DFT results

Crystal	Case	Theory	Interatomic separation r(Ir-C) for the 3 C atoms closest to Ir [Å]	Ir–C bond-stretching stiffness for each of the 3 C atoms closest to Ir [eV/Å²]	Interatomic distance r(Ir–C) to the 4th closest C atom [Å]	Spring constant along the line from iridium to the 4th closest carbon atom [eV/Å²]
4H-SiC	substitutional Ir impurity at the Si site, 4H polytype, +1 charge state at the silicon h site	r2SCAN meta-GGA	1.98	11.9	2.01	11.7